Computed values

We ran r2SCAN on monoclinic Sr2IrNbO6 (space group C2/m) and found that its electronic contribution to the dielectric constant is 6.61, its ionic contribution to the dielectric constant is 15.5, its refractive index is 2.57, its birefringence Δn is 0.016, its sub-bandgap reflectance is 0.194 and its electronic polarizability α_e is 19.6 Å³ per formula unit.
When rhombohedral sodium metagallate (NaGaO2) (space group R-3m) is calculated with r2SCAN, the electronic contribution to the dielectric constant is 3.30, the ionic contribution to the dielectric constant is 6.82, the refractive index is 1.82, the birefringence Δn is 0.175, the sub-bandgap reflectance is 0.084 and the electronic polarizability α_e is 4.23 Å³ per formula unit.